DFT results

r2SCAN on r2SCAN+rVV10 geometries predicts that a C atom (bonded to 3 H and Si) of intact adsorbed SiMeCl3 on adsorbate-free Rh(111) (surface coverage 1.01 nm⁻²) (remark: at best metastable, as a reacted form is lower) has a ground-state partial charge on C from Bader analysis of -0.79 e, a net Bader charge of the core-ionized carbon atom, core-hole charge included of -1.48 e and an extra electrons in the adsorbate's Bader volumes with the core hole relative to the ground state (overestimate of charge transfer) of 0.39.